Calculations on Tl3NbMo2S6 (space group P-62m) with vdW-DF3-opt2 yield a density of 7.05 g/cm³, an energy above competing phases of -13 meV/atom and a states at Fermi level of 0.17 per eV per atom.